PBEsol ΔSCF on r2SCAN geometries run on zinc-blende InP (F-43m), As on In's site, charge 0, atom: P with 1 As at 2.51 Å and 3 In at 2.57 Å, 2.5 Å from the defect (remark: such values missed their lab check, which had only other elements; one k-point can split like atoms by about 0.3 eV) finished: change in phosphorus 2p binding energy from its perfect-crystal value = 0.05 eV